Simulation summary

PBEsol gives U3O8 (P-62m) (started as Amm2) a maximum local spin moment of 0.565 μB and a total energy with respect to the Cmmm structure of -2.98 meV per atom. rSCAN gives FeBaSO6 (P312, trigonal) a maximum local spin moment of 1.794 μB. LDA gives thortveitite-type Sc2Ge2O7 (C2/m) (at 9 GPa) a volume per atom of 11 A^3/atom. BEEF-vdW gives Ni3Co2 intermetallic (C2/c, monoclinic) a net magnetic moment μ of 1.0 Bohr magnetons per atom.